DFT results

compound & theory & remark & result \\
\hline
FeAl$_{6}$(100) [Cmcm]/ScNiBi(110) [F$\bar{4}$3m] junction & r2SCAN+rVV10 & this method failed a lab check: work of separation & W$_{sep}$ 2.26 J/m² \\
RuO$_{2}$(110) [P4$_{2}$/mnm]/MgF$_{2}$(110) [P4$_{2}$/mnm] junction & r2SCAN+rVV10 & this method failed a lab check: work of separation & W$_{sep}$ 1.90 J/m² \\
AlInAs$_{2}$(001) [P$\bar{4}$m2] [zincblende (100)]/Li$_{3}$TaO$_{4}$(001) [C2/c] junction & r2SCAN+rVV10 & - & W$_{sep}$ 0.853 J/m²; shortest interfacial contact distance 2.15 angstrom; potential step due to the interface dipole 0.557 eV \\
VFeSb(110) [F$\bar{4}$3m]/HfZrO$_{4}$(101) [P$\bar{1}$] [baddeleyite (-101)] junction & r2SCAN+rVV10 & - & W$_{sep}$ 1.52 J/m²; shortest interfacial contact distance 1.83 angstrom; potential step due to the interface dipole 0.728 eV \\
PdGe(111) [Pnma]/CoSi$_{2}$(111) [Fm$\bar{3}$m] junction & r2SCAN+rVV10 & - & W$_{sep}$ 2.41 J/m²; shortest interfacial contact distance 2.32 angstrom; contact potential difference Φ(PdGe) − Φ(CoSi$_{2}$) -0.621 eV \\
P63/mmc Ti(10-11) on Pm-3m LaMg(100) & r2SCAN+rVV10 & - & W$_{sep}$ 2.31 J/m²; shortest interfacial contact distance 2.77 angstrom; contact potential difference Φ(Ti) − Φ(LaMg) 1.50 eV \\
Sb(0001) on TaN-ended Ta2N(10−11) (ε-Fe2N structure) & r2SCAN+rVV10 & - & W$_{sep}$ 1.39 J/m²; W$_{adh}$ (upper limit 2 × metal surface energy) 0.601 J/m²; equilibrium wetting angle θ$_{eq}$ 0 °; interfacial distance 1.93 angstrom \\
SrGeTeO$_{6}$(11$\bar{2}$0) [P312]/CaMg$_{2}$N$_{2}$(0001) [P$\bar{3}$m1] junction, coincidence cell 2 & r2SCAN+rVV10 & - & W$_{sep}$ 1.56 J/m²; shortest interfacial contact distance 1.91 angstrom; potential step due to the interface dipole 2.67 eV \\
Al(100) [Fm$\bar{3}$m]/CaHCl(001) [P4/nmm] junction & r2SCAN+rVV10 & this method failed a lab check: work of separation & W$_{sep}$ 0.225 J/m² \\
AlInP$_{2}$(100) [P$\bar{4}$m2] [zincblende (110)]/Ga$_{2}$O$_{3}$(100) [C2/m] junction & r2SCAN+rVV10 & - & W$_{sep}$ 0.923 J/m²; shortest interfacial contact distance 1.82 angstrom; potential step due to the interface dipole 0.622 eV \\
ZnS(110) [F$\bar{4}$3m]/Sc$_{2}$Se$_{3}$(001) [Fddd] junction & r2SCAN+rVV10 & - & W$_{sep}$ 1.07 J/m²; shortest interfacial contact distance 2.44 angstrom; potential step due to the interface dipole 0.392 eV \\
P3m1 CuScS2(11-20) on Pm-3m BaSnO3(110) & r2SCAN+rVV10 & - & W$_{sep}$ 1.45 J/m²; shortest interfacial contact distance 1.99 angstrom; potential step due to the interface dipole 0.500 eV \\